HgCdSeTe (R3m), neutral missing Te atom (v_Te), 28-atom supercell, referenced to the pure elements
functional: PBE
formation enthalpy: 1.43 eV